DFT results

HSE06 ΔSCF on r2SCAN+rVV10 geometries predicts that a C atom (in C7H12NOZr; bonded to 3 H and N; one of 2 alike) of the adsorbed product of the step O-Zr(C5H5)(NMe2)2* + H2O → O-Zr(C5H5)(NMe2)(OH)* + HNMe2 (earlier: ZrCp(NMe2)3 binds at O-H and loses NMe2 as HNMe2) on low-cristobalite SiO2 (101) facet terminated by single silanols at 4.9/nm² (coverage 0.61 per nm²) (remark: not checked against measurements; the product may have lower forms) has a shift in C 1s binding energy from that of C bonded to 3 H and N in tris(dimethylamido)cyclopentadienylzirconium vapour of 0.28 eV.